Computed values

optB88-vdW//r2SCAN+rVV10 run on bare Cu(111) slab, reaction [C6H6N]* + Ru(dmpd)2 → dmpd* + [C6H6N]Ru(dmpd) (Ru(dmpd)2 = bis(2,4-dimethylpentadienyl)ruthenium) at a full inhibitor layer of aniline (bound by aniline → C6H6N* + ½ H2; 5.4 per nm²), 1.48 nm² cell (remark: not checked against measurements; a surface atom is drawn up, over an unknown barrier; an inhibitor lifts off the surface, over an unknown barrier; from a constrained structure, not a true saddle) finished: transition-state energy (relative to the separated reactants) = 2.36 eV, activation barrier (from the adsorbed state) = 3.03 eV
optB88-vdW//r2SCAN+rVV10 run on Ru(0001) with a (2×2) overlayer of 0.25 ML O in hcp hollow sites, reaction MoCl5 → MoCl4* + Cl* at a full inhibitor layer of aniline (bound by aniline → C6H6N* + ½ H2; 4.0 per nm²), 1.76 nm² cell (remark: not checked against measurements; the top may be a constrained point on the way into the layer) finished: transition-state energy (relative to the separated reactants) = -0.81 eV, shift of the transition-state energy by the inhibitor (inhibited less uninhibited surface, each at its best site) = 2.68 eV
optB88-vdW//r2SCAN+rVV10 run on dried amorphous SiO2, with strained, exposed Si and 1.4 free OH per nm², reaction [C6H5N]H* + Ru(EtCp)2 → [C6H5N]Ru(EtCp)* + EtCpH (Ru(EtCp)2 = bis(ethylcyclopentadienyl)ruthenium) at a full inhibitor layer of aniline (bound by aniline → C6H6N* + H*; 1.4 per nm²), 1.45 nm² cell (remark: not checked against measurements; one patch of a glass that a learned potential made; the slab has a lower form) finished: transition-state energy (relative to the separated reactants) = 1.61 eV, activation barrier (from the adsorbed state) = 2.83 eV, reaction energy (from the separated reactants to the adsorbed products) = 0.58 eV, reaction energy (from the separated reactants to the separated products) = 1.66 eV
optB88-vdW//r2SCAN+rVV10 run on pristine TiN(100), reaction [C4H9S]* + RuCpEt(CO)2 → [C4H9S]Ru(C5H5)Et(CO)* + CO (RuCpEt(CO)2 = dicarbonyl(cyclopentadienyl)(ethyl)ruthenium) at a full inhibitor layer of butanethiol (bound by BuSH → C4H9S* + ½ H2; 5.6 per nm²), less one molecule per cell,, 1.78 nm² cell (remark: not checked against measurements; a higher saddle may lie on the way; from a constrained structure, not a true saddle; the reference layer relaxed to a lower form) finished: transition-state energy (relative to the separated reactants) = 2.65 eV
rev-vdW-DF2//r2SCAN+rVV10 run on amorphous HfO2 film surface with an areal OH density of 6.7/nm², reaction HfCl4 → HfCl3* + Cl* at a full inhibitor layer of dichlorodimethylsilane (bound by SiMe2Cl2 + H* → SiC2H6Cl* + HCl; 3.3 per nm²), less one molecule per cell,, 1.19 nm² cell (remark: not checked against measurements; an unconfirmed saddle; one patch of a glass that a learned potential made) finished: transition-state energy (relative to the separated reactants) = 0.34 eV, activation barrier (from the adsorbed state) = 1.23 eV, shift of the transition-state energy by the inhibitor (inhibited less uninhibited surface, each at its best site) = 2.11 eV
optB88-vdW//r2SCAN+rVV10 run on bare W(110) slab, reaction MoO2Cl2 → MoO2Cl2* (between the inhibitors) at a full inhibitor layer of ethanol (bound by EtOH → C2H5O* + ½ H2; 6.7 per nm²), less one molecule per cell,, 1.48 nm² cell (remark: not checked against measurements; the inhibitors move aside, over an unknown barrier; the reference layer relaxed to a lower form; the top may be a constrained point on the way into the layer) finished: transition-state energy (relative to the separated reactants) = -0.43 eV